crystal, space group, system, theory, out-of-plane strain ε_⊥ for the (001) orientation [%]
CdHg₄Se₅, I4̄, -1.5% biaxial strain in the (001) plane, r2SCAN, 2.242